Crystal	System	Method	Mean internuclear distance r of the bonds taking part in the stretch [Å]	Axial component of the bond's Cartesian interatomic force constant [eV/Å²]	H···O hydrogen-bond length [Å]
alpha-cristobalite SiO2 (101) surface carrying 4.9 × 10¹⁴ single silanols/cm²	band of the O-H stretch of weakly hydrogen-bonded OH bonded to Si (the higher in wavenumber of 2 such; 2 modes per cell) at the reacting site before the step Mo(CO)6 → Mo(CO)5* + CO, 1.6 nm² per periodic cell	r2SCAN+rVV10	0.964	48.9	2.55